Simulation summary

At the r2SCAN with HSE06 band edges level, Zr on La's site in La2ZnPdO6 (space group P21/c) (in equilibrium with the phases into which the crystal would decompose) (remark: further charges may be stable) shows a formation energy with Fermi level in mid gap of 1.71 eV.

At the r2SCAN with HSE06 band edges level, hydrogen in an interstitial position (Hᵢ) in monoclinic HfAs₈O₁₈ (space group C2/c) shows an emission width at 300 K (hole capture at charge -1) of 0.70 eV.

At the r2SCAN+rVV10 level, orthorhombic TaO₂At (space group Cmcm) shows a volume of 19.7 Å³ per atom.

At the r2SCAN+rVV10 level, electron self-trapping in rhombohedral zirconium nitride bromide (space group R-3m) (remark: no self-trapped carrier was found) shows a trapping energy of 0.00 eV.

At the r2SCAN with HSE06 band edges level, a native oxygen interstitial (Oᵢ) in monoclinic Mg₂Pt₃O₈ (space group C2/m) (at the chemical potentials of the host's decomposition phases) (remark: further charges may be stable) shows a formation energy with Fermi level in mid gap of 2.10 eV.

At the HSE level, delafossite SmCuO₂ (01-15) (terminated by a half-occupied layer of Cu, with SmO₂ beneath, from the bulk band edges) (remark: 4f levels left out) shows an electron affinity of 1.34 eV.

According to HSE, orthorhombic AgGaTeS (0 1 1) (space group I2₁2₁2₁) (Ag-terminated, with Te beneath, from the bulk band edges) has an ionization potential of 5.62 eV.

According to r²SCAN, γ-tin nitride (1 1 1) (terminated by a half-occupied layer of Sn, with Sn and 3 N beneath) has an outer atoms move out from slab middle (Sn) of 0.21 Å.

At the r²SCAN level, a dilute Rh solute in Zr5SiSb3 (space group P63/mcm) (remark: it replaces Si; with a chemical potential of -1.56 eV for the replaced atom) shows a heat of solution from its element of -1.45 eV.

At the r²SCAN level, a substitutionally disordered alloy of Cr₁.₅Ta₁.₅B₄ (space group Immm) shows a formation energy of -0.54 eV per atom.

According to HSE, the silicon–niobium complex (Si_Hf–Nb_Hf) in baddeleyite-type hafnia has a binding energy (positive if they attract) (Fermi level at the host's own trapped hole's level) of 0.15 eV, a binding energy (positive if they attract) (Fermi level at mid-gap) of 0.38 eV and a binding energy (positive if they attract) (between neutral defects) of 0.06 eV.

At the r²SCAN level, MgCu₂ Laves phase (1 0 0) (terminated by a half-occupied layer of Cu, with Mg beneath) shows a surface energy of 1.45 J/m².

At the r2SCAN+U level, the (001) surface of W2O2(PO4)(P2O7) (space group P-1) (ending in O over O and WO2) shows an outer atoms move out from slab middle (O) of -0.17 Å.

According to r²SCAN, orthorhombic Sc₄BS₃ (1 1 0) (space group Cmmm) (terminated by a half-occupied layer of S, with 2 Sc beneath) has a work function of 4.78 eV.

At the HSE level, rhombohedral Sr₄IrO₆ (10-11) (space group R-3c) (Sr-terminated, with 2 O beneath, from the bulk band edges) shows an electron affinity of 2.45 eV.

According to r²SCAN, cubic perovskite strontium germanate (2 1 1) (terminated by a half-occupied layer of O, with SrGeO beneath) has a surface energy of 1.00 J/m².

According to HSE, the vacancy–tantalum complex (v_Zr–Ta_Zr) in monoclinic zirconium dioxide (remark: the host may rearrange around Ta_Zr–v_Zr(0)) has a transition level above valence band (0/-3) of 1.83 eV and a transition level below conduction band (0/-3) of 3.38 eV.

At the r2SCAN+rVV10 with HSE06 band edges level, selenium-site fluorine (F_Se) in cubic Tl₃VSe₄ (space group I-43m) shows a transition level above valence band (+1/0) of 1.47 eV, a transition level below conduction band (+1/0) of 0.83 eV, a transition level above valence band (0/-1) of 1.58 eV and a transition level below conduction band (0/-1) of 0.72 eV.

At the r²SCAN level, a random alloy of Cu2Hg0.75Mn0.25GeS4 (space group Pmn21) shows a mixing energy of 1.3 meV/atom, an interaction parameter of 0.055 eV per shared site, a net spin moment of 0.00 μB/atom, a density of 5.19 g/cm³ and a volume above Vegard's law of 0.0 %.

According to HSE, tetragonal nickel antimonate (0 0 1) (space group P4₂/mnm) (terminated by a half-occupied layer of NiO₂, with SbO₂ beneath, from the bulk band edges) has an electron affinity of 5.13 eV.

According to r²SCAN, the (010) surface of Mg3ZnO4 (space group Pmmm) (ending in MgZnO2 over Mg2O2, from the bulk band edges) has an electron affinity of 1.33 eV.

At the r2SCAN+rVV10 level, monoclinic protactinium pentachloride (0 0 1) (space group C2/c) (Cl-terminated, with Cl and PaCl beneath) shows an outer atoms move out from slab middle (Cl) of 0.49 Å.

According to r²SCAN, monoclinic Ca₄RhAg (0 1 0) (space group C2/c) (terminated by 2 Ca, with Ag beneath) has a tensile surface stress averaged over directions of -0.2 N/m.

At the r²SCAN level, hexagonal Zr₅AlPb₃ (0001) (space group P6₃/mcm) (terminated by a half-occupied layer of Zr₂Al, with Zr₃Pb₃ beneath) shows a tensile surface stress averaged over directions of 1.6 N/m.

At the r²SCAN level, a substitutionally disordered alloy of Mg₀.₉₃₈V₀.₀₆₂S (space group Fm-3m) shows a formation energy of -1.65 eV per atom.

At the HSE level, B vacancy in cubic BAs (space group F-43m) shows a net spin moment (charge 0) of 3 μB, a net spin moment (charge -2) of 1 μB and a net spin moment (charge -3) of 0 μB.

According to r²SCAN, monoclinic Ca₁₃Al₁₄ (1 1 0) (space group C2/m) (terminated by a half-occupied layer of CaAl₂, with Ca beneath) has an outer atoms move out from slab middle (Al) of 0.12 Å and an outer atoms move out from slab middle (Ca) of 0.12 Å.

At the HSE level, W on V's site in V2O3(SeO3)2 (space group P21/c) (site 4e at 0.04 0.17 0.43) shows a transition level above valence band (+1/0) of 2.34 eV and a transition level below conduction band (+1/0) of 0.96 eV.

At the HSE level, magnesium-site lithium (Li_Mg) in spinel magnesium orthosilicate (remark: further charges may be stable) shows a transition level above valence band (0/-1) of 0.99 eV and a transition level below conduction band (0/-1) of 5.99 eV.

At the r2SCAN+rVV10 level, 12R-lead(II) iodide shows a nearest neighbours (Pb–I) of 3.24 Å.

At the r2SCAN+rVV10 level, triclinic RhS₂O₆F₂ (space group P-1) shows a layer thickness between outermost nuclei of 6.38 Å, a layer spacing in the crystal of 6.90 Å and a shortest contact between layers of 2.84 Å.

At the r²SCAN level, tetragonal Sr₃Cd₈Ge₄ (0 0 1) (space group I4/mmm) (Sr-terminated, with Ge beneath and, on the other side, Cd-terminated, with 2 Cd beneath) shows a mean surface energy of 0.82 J/m² and a mean tensile surface stress averaged over directions of 0.4 N/m.